compound; space group; case; method; remark; result
cubic AsB; F-43m; substitutional Sn on the B site, q = +1, defect density 1×10²⁰ cm⁻³, without phonon-carrier scattering; r2SCAN + T-matrix and Boltzmann transport; this method missed its lab check on dopants that give free carriers; "phonon thermal conductivity degradation (T = 300 K) 90 %; increase in thermal resistivity at 300 K 6.5 m K/kW"
gas-phase reaction Sr(OiPr)2 → SrH(OiPr) + Me2CO; -; -; ωB97M-V; "not checked against measurements; the saddle lies below the separated products"; "ΔH‡_298K for a single step 117.9 kJ mol⁻¹; one-step activation free energy at 298 K and 1 bar 118 kJ mol⁻¹; one-step activation free energy at 500 K and 1 bar 118 kJ mol⁻¹; one-step activation free energy at 700 K and 1 bar 117 kJ mol⁻¹; one-step entropy change on activation at 298 K and 1 bar 1 J/(mol K)"
zinc-blende BP; -; substitutional Si on the P site, q = -1, defect density 1×10²⁰ cm⁻³, without phonon-carrier scattering; PBEsol (partly with r2SCAN force constants) + T-matrix and Boltzmann transport; "the same calculation in r2SCAN missed its lab check on dopants that give free carriers; the change in the bonds probably reaches beyond the atoms calculated"; "κ_lat at 300 K with the defects modeled as pure mass disorder 489 W/mK; LTC at 300 K with the defect modelled solely by changes in interatomic force constants 447 W/mK"
substitutional W on the Ni site in amorphous Ni60Nb40; -; average over sites; RPBE on r2SCAN geometries; "not checked against measurements; a learned potential made the glass; only 1 site gave a value; sites were chosen for an easy hop of the host's atom"; "attractive interaction energy with a neighbouring Ni vacancy (negative if repulsive) -0.07 eV; barrier to jump into a neighbouring Ni vacancy 0.10 eV"
4H-SiC; P63mc; N on C's site next to interstitial N, 4H polytype, charge 0, Cs symmetry, atom: one of the defect's two N, with 1 N and 2 Si as neighbours; DFT-r2SCAN; -; "on-site IFC along the stiffest principal axis (rest of the lattice fixed) 45.0 eV/Å²; on-site force constant along the intermediate principal axis (all other atoms fixed) 43.2 eV/Å²; smallest eigenvalue of the on-site force-constant matrix with all other atoms held fixed 4.39 eV/Å²"
acid–base equilibrium C4H5O5⁻ ⇌ H⁺ + C4H4O5²⁻ in aqueous medium; -; ligand, in any protonation state: L-malate; LC-ωPBE-D3(BJ)/SMD//B3LYP-D4 with no outer waters and a literature proton hydration energy; "the same calculation in ωB97M-V/SMD missed its lab check; the method's mean absolute error on like measurements is 3.8 log units"; −log K_a at 25 °C 12.0
amorphous oxide with a metal composition of In:Ga:Zn = 2:1:1; -; "Ga atom (bonded to 4 O; 3.81 Å from the defect) at an O vacancy (charge 0; the missing O was bonded to 2 Ga and 1 Zn; nearest metals Ga at 1.4 Å, Ga at 1.5 Å, Zn at 2.1 Å, Ga at 2.8 Å and Ga at 3.7 Å)"; HSE06 on r2SCAN geometries; "such values missed their lab check; a learned potential made the glass"; C_Q (e²qQ/h) of ⁷¹Ga 18.7 MHz
diamond cubic Si; -; defect pair of substitutional As and substitutional C, global-minimum configuration found for each charge state; DFT-HSE06; -; "relaxation volume at charge -1, Fermi level at the top of the valence band -16.5 Å3; relaxation volume at charge -1, Fermi level at the bottom of the conduction band -13.7 Å3; change in formation energy per unit tensile biaxial strain in the (001) plane for charge state -1 with the Fermi level at the valence band maximum 127 meV/%; rate of change of the formation energy with uniaxial-stress tensile strain along [110], q = -1, Fermi energy at the valence band edge, lowest value over orientations -14 meV/%; upper limit over orientations of the formation energy vs. tensile strain slope, uniaxial stress along [110], charge -1, Fermi energy at the valence band edge 133 meV/%"
aqueous conversion of [Ta(O2)2(OH)(H2O)3] (distorted dodecahedral, singlet, ligand bound by 4 O) to [Ta(HO2)(O2)(OH)2(H2O)] (pentagonal bipyramidal, singlet, ligand bound by 3 O and 1 OH, protonated at coordinated O); -; "balanced by liquid water; ligand, in any protonation state: peroxide"; ωB97M-V/SMD//B3LYP-D4 with no outer waters; not checked against measurements; standard Gibbs energy difference (products − reactants) at 25 °C 1.4 kJ mol⁻¹
GaN capped with Si3N4 on its polar surfaces; -; "Si atom (bonded to 3 N at 1.75 to 1.77 Å and 1 Si at 2.42 Å; 1.8 Å from the defect's centre; 2.2 Å into the amorphous Si3N4 from the interface at the Ga face (0001) of GaN) at an N vacancy (charge -1; 1.5 Å into the amorphous Si3N4 from the interface at the Ga face (0001) of GaN) in a stack"; PBEsol ΔSCF on HSE06 geometries; "atoms' shifts narrowly missed their lab check; one small model of the interface; a bond of the stack has broken; the frozen core made Si's shifts 12% too large in test molecules"; "silicon 2p binding energy minus its average over the interior of the amorphous Si3N4 lacking the defect -1.13 eV; initial-state Si 2p CLS vs. the mean line of the defect-free a-Si3N4 interior -0.78 eV; final-state shift ΔE_FS(Si 2p) vs. the mean line inside a-Si3N4 without the defect -0.35 eV"
second transition state in the aqueous cleavage of the Si-N bond of Si(OH)3-NH2 (a cluster model of silicon nitride) by water; -; "no further explicit waters, etchant at 1 mol/L, associative path; at this point: Si-N breaks"; B3LYP-D4/C-PCM; -; "Si–N distance to the leaving group 2.643 Å; magnitude of the imaginary frequency ν‡ 148 cm⁻¹"
a-In-Zn-O (cation ratio In:Zn = 1:3); -; Zn atom (bonded to 3 O at 1.88 to 1.99 Å), pristine, quenched model 4; DFT-r2SCAN; "such values missed their lab check; a learned potential made the glass"; "C_Q (e²qQ/h) of ⁶⁷Zn 48.0 MHz; asymmetry parameter η of the electric field gradient tensor 0.46"
bare Rh(111); -; "C atom (in C4H12N2Si; bonded to 3 H and N; one of 4 alike) of reacted SiH2(NMe2)2 (split into C4H12N2Si (on Rh) and 2 × H (on Rh)), coverage 1.01 per nm²"; PBEsol ΔSCF on r2SCAN+rVV10 geometries; "its lab check passed, but had no case like this; other products may be lower; the hole is probably overscreened in this small cell; a charge-transfer final state, so the main line may lie higher"; Fermi-referenced C 1s XPS binding energy calibrated to a single measured peak 286.06 eV
antipolar orthorhombic (Pbca) HfO2 with Sr on 3.12% of the cation sites and compensating vacancies on 1.56% of the O sites; -; clamped to the polar phase's (111) plane at -1% biaxial strain, in its own lowest orientation, one quasi-random Hf31SrO63 cell; DFT-r2SCAN; not checked against measurements; relative energy with respect to the ferroelectric Pca2_1 film -20.1 meV per formula unit
amorphous InGaZnO4; -; "O atom (bonded to 1 In, 2 Ga and 1 Zn; 3.36 Å from the defect) at an O vacancy holding one H (charge +1; as H on metal; the missing O was bonded to 1 In, 1 Ga and 2 Zn; nearest metals Ga at 2.0 Å, Zn at 2.2 Å, Zn at 2.4 Å, In at 3.0 Å and Ga at 3.1 Å)"; DFT-r2SCAN; "not checked against measurements; a learned potential made the glass; without the cell's charged background, about 0.2 eV higher per unit of positive charge; with the core hole its sign may differ"; "initial-state O 1s binding energy relative to the average for oxygen in the defect-free film 0.96 eV; initial-state contribution to the O 1s binding energy shift, referenced to the same atom with no defect present 0.51 eV"
alpha-ThSi2-type LaSi2; I41/amd; -; RPBE + Boltzmann transport; the same calculation in r2SCAN missed its lab check; "ρ_a(373 K), phonon-limited 32.8 μΩ cm; ρ_c(373 K), phonon-limited 32.3 μΩ cm; direction-averaged phonon-limited resistivity at 373 K 32.7 μΩ cm"
dissociation step *Al(CH3)2Cl → *Al(CH3)Cl + *CH3 on the (111) facet of Al3Sc terminated by both Al and Sc; -; -; r2SCAN+rVV10//rev-vdW-DF2; this method puts whole depositions too far uphill; ΔE of reaction with adsorbates at infinite separation -0.20 eV
AlRu; Pm-3m; substitutional Mo on the Al site; optB86b-vdW on r2SCAN geometries; not checked against measurements; solution energy of Mo relative to bulk Mo and bulk Al 0.65 eV
W (110), bare; -; "reaction MoO2Cl2 → MoO2Cl* + Cl* at a full inhibitor layer of acetic acid (bound by AcOH → C2H3O2* + ½ H2; 7.4 per nm²), less one molecule per cell,, 1.48 nm² supercell"; rev-vdW-DF2//r2SCAN+rVV10; "not checked against measurements; an unconfirmed saddle; the inhibitors move aside, over an unknown barrier"; "transition-state energy relative to the separated reactants 0.60 eV; activation barrier relative to the adsorbed state 1.55 eV"
Cu (111), bare; -; inhibitor layer of tris(dimethylamino)(methyl)silane (bound by SiMe(NMe2)3 → SiC7H20N3* + ½ H2), 1.48 nm² supercell; optB88-vdW//r2SCAN+rVV10; "r2SCAN+rVV10 missed its lab check on layers' densities and losses; the full layer is unfavourable at 200 °C and 100 Pa; this layer may not form"; saturation coverage θ_sat (filled until no sites remain or further molecules gain over 0.5 eV less than the first) 2.7 molecules per nm²
Ta2N; P-31m; Mn on N's site, the lowest of the inequivalent sites; PBEsol on r2SCAN geometries; not checked against measurements; solution energy of Mn relative to bulk Mn and N2 6.94 eV
gaseous In(SiH3)⁻; -; doublet, anion of: (silyl)indium; ωB97X-D3(BJ); -; In–Si distance 2.699 Å
amorphous WO3 with 4.1 OH/nm² (model of the native oxide on W); -; "reaction [C4H9S]* + MoCl5 → Cl* + [C4H9S]MoCl4 at a full inhibitor layer of butanethiol (bound by BuSH + OH* → C4H9S* + H2O; 4.1 per nm²), in-plane cell area 1.46 nm², pressure of the gas 10 Pa"; transition-state theory on optB88-vdW//r2SCAN+rVV10; "not checked against measurements; a structure isn't fully relaxed; one patch of a glass that a learned potential made; other bonds change too; with estimated vibrations"; "Arrhenius-form activation energy for release of the gaseous product from the surface at 400 °C 1.17 eV; log10 of the desorption rate constant of the gaseous product in s⁻¹ at 400 °C 10.3"
gas-phase electron-impact dissociative ionization SiCl(SH) + e⁻ → Cl⁺ + Si(SH) + 2e⁻; -; -; PBE0-D3(BJ)//ωB97X-D3(BJ); not checked against measurements; thermochemical threshold E_th(0 K) 17.27 eV